DFT results

When SiCl2F2 adsorbed on Si-terminated Mo5Si3(110) is calculated with rev-vdW-DF2, the zero-point energy change on adsorption is 0.02 eV, the net Bader charge on the adsorbate is -0.06 e, the work function change on adsorption (one adsorbate per 1.01 nm²) is 0.05 eV and the highest harmonic wavenumber of the adsorbate is 943 cm-1.

We ran rev-vdW-DF2 on CH2C(CH2)OH/Ni(111) (remark: this method missed its lab check) and found that its formation energy (against CH4(g), H2O(g) and H2(g)) is 2.57 eV.

We ran r2SCAN+rVV10 on MeSH adsorbed on bare Ir(111) (coverage 0.98 per nm², intact) and found that its net Bader charge on the adsorbate is 0.24 e and its work function change on adsorption is -1.05 eV.

We ran rev-vdW-DF2//r2SCAN+rVV10 on the etch step (*Ge)(*Si)(*SiF)SiF + HF(g) → (*Si)(*SiF)SiF2 + *GeH (HF breaking the Si-Ge back bond; Ge in place of one of the site's Si neighbours) on Si(100)-(2×1), with one F on each dimer atom (1.18 nm² cell) (remark: r2SCAN+rVV10 missed its lab check on barriers) and found that its activation barrier (from the adsorbed state) is 1.37 eV, its transition-state energy (relative to the separated reactants) is 1.04 eV and its reverse barrier is 1.54 eV.

We ran rev-vdW-DF2 on CH on S's site in free-standing monolayer 1T-SnS2 (remark: such values missed their lab check) and found that its transition level above valence band (+2/+1) is -0.43 eV, its transition level below conduction band (+2/+1) is 1.92 eV, its transition level relative to the vacuum level (+2/+1) is -7.38 eV, its transition level above valence band (+1/-1) is 0.72 eV, its transition level below conduction band (+1/-1) is 0.76 eV and its transition level relative to the vacuum level (+1/-1) is -6.22 eV.

When wurtzite Al0.67Sc0.33N with 16.7% Ga on the cation sublattice ((0001) film at -1% biaxial strain, one quasi-random Al24Sc16Ga8N48 cell, uniform polarization reversal through the layered hexagonal structure) is calculated with GGA-PBEsol (remark: not checked against measurements), the switching barrier is 296.9 meV per formula unit and the energy of the reversed state relative to the start, with the dopants left in place is 1.6 meV per formula unit.

When Si–O bond cleavage in the silicon oxynitride cluster model Si(NH2)(OH)2-OSiH3 by H3PO4 in aqueous solution (3 further explicit waters, etchant at 1 mol/L, associative path) is calculated with PBE0-D3(BJ)/SMD//B3LYP-D4 (remark: this method missed its lab check), the Gibbs energy of the reactant complex relative to the separated reactants (25 °C) is -13.4 kJ/mol, the Gibbs energy of the first intermediate relative to the separated reactants (adduct, 25 °C) is -37.7 kJ/mol, the Gibbs energy of the second intermediate relative to the separated reactants (adduct, 25 °C) is 18.4 kJ/mol, the Gibbs energy of the third transition state relative to the separated reactants (Si-O breaks, 25 °C) is 29.9 kJ/mol and the Gibbs energy of the product complex relative to the separated reactants (25 °C) is 4.4 kJ/mol.

When the exchange of a host Ru atom with a neighboring Ru vacancy in Al3Ru2 (space group #139) (3.02 Å jump with fractional vector 0, 0, -0.21) is calculated with LAK + a wind-force scattering model (remark: the same calculation in r2SCAN missed its lab check; its sign is often wrong in transition metals), the electron-wind coefficient K, the wind's effective charge times the resistivity (negative if pushed along the electron flow) (current along the jump) is -376 μΩ cm.

We ran r2SCAN+rVV10 on a C atom (in C5H7O2; bonded to O and 2 C; one of 2 alike) of reacted acetylacetone (enol) (split into C5H7O2 (on Hf) and H (on O)) on hydroxyl-covered monoclinic HfO2(001) with a bridging OH density of 7.6 × 10¹⁴ cm⁻² (coverage 0.95 per nm²) (remark: other products may be lower) and found that its bond length C-O is 1.26 Å, its shortest bond length C-C is 1.41 Å, its longest bond length C-C is 1.51 Å and its height above the adsorbate-free surface's top heavy atom is 3.1 Å.

We ran scalar-relativistic CCSD(T) on the C + Ge system (two neutral atoms in free space) (lowest electronic state found, relative to the separate atoms) (remark: not checked against measurements) and found that its interaction energy (0.125 Å apart) is 9194.2 eV, its interaction energy (0.15 Å apart) is 6629.3 eV, its interaction energy (0.2 Å apart) is 3759.5 eV, its interaction energy (0.25 Å apart) is 2345.2 eV, its interaction energy (0.3 Å apart) is 1579.9 eV and its interaction energy (0.35 Å apart) is 1115.8 eV.

We ran RPBE ΔSCF on r2SCAN+rVV10 geometries on a surface Ni atom (bonded to 4 Si, and to C and Co of the adsorbate; level with the adsorbate-free surface's top heavy atom) beside intact adsorbed CoCp(CO)2 on clean NiSi(010) slab (Miller indices referred to the Pnma cell with b shortest) (coverage 0.89 per nm²) (remark: its lab check passed, but had no case like this; the thin slab distorts; the surface is metastable, as it has a lower form; partly dissociated, with a bond stretched by over 18%; a bond of the surface opens) and found that its core-level Ni 2p3/2 binding-energy shift (relative to the substrate's own line) is -0.21 eV.

When a 5-layer stack of WS2 in AbA CaC AbA BaB AcA stacking (sites lettered from the bottom, anions in capitals) is calculated with rev-vdW-DF2 with spin-orbit coupling (remark: not checked against measurements), the mean electrostatic potential at layer 2's atoms minus layer 1's (from the bottom) is 68.0 mV, the mean electrostatic potential at layer 3's atoms minus layer 2's (from the bottom) is -60.3 mV, the mean electrostatic potential at layer 4's atoms minus layer 3's (from the bottom) is -0.8 mV and the mean electrostatic potential at layer 5's atoms minus layer 4's (from the bottom) is -67.7 mV.

We ran r2SCAN-D4//ωB97X-D3(BJ) on the gas-phase dissociative ionization e⁻ + AlMe2(GeH3) → AlMe(GeH3)⁺ + CH3 + 2 e⁻ (remark: not checked against measurements) and found that its thermochemical threshold energy at 0 K is 9.55 eV.

When an N atom (bonded to 2 C, and to Zn of the surface) of intact adsorbed pyridine on amorphous InGaZnO4 surface with OH at an areal density of 6.9 nm⁻² (coverage 0.86 per nm²) is calculated with HSE06 ΔSCF on r2SCAN+rVV10 geometries (remark: not checked against measurements; one small patch, and a learned potential made the glass; the surface is metastable, as it has a lower form; a bond of the surface opens), the core-level N 1s binding-energy shift (relative to N bonded to 2 C in gaseous pyridine) is 0.15 eV.

When a Hf-for-C substitution in 3C-SiC (charge +2, Hf relaxed off the site, like an interstitial beside a vacancy) is calculated with r²SCAN, the on-site force constant of Hf (softest direction) is 27.1 eV/Å², the on-site force constant of Hf (intermediate direction) is 38.9 eV/Å² and the on-site force constant of Hf (stiffest direction) is 38.9 eV/Å².

We ran rev-vdW-DF2//PBE0-D3(BJ) on the gas-phase reaction Zn(C2H5)(acac) → Zn(C2H5)(CH3) + CH3C(O)CHCO (acac: acetylacetonate) (remark: not checked against measurements) and found that its reaction enthalpy at 298 K is 204.6 kJ/mol.